Calculations on Al₂Zn₉La (No. 141) with a learned potential, Reuss's bound at 300 K, on a structure that the potential relaxed and DFT didn't yield a KR (300 K, MLIP) of 73.3 GPa. With a learned potential, Reuss's bound at 300 K, on a structure that the potential relaxed and DFT didn't, we obtain for Sc₅SiS₄ (No. 87) a KR (300 K, MLIP) of 96.1 GPa.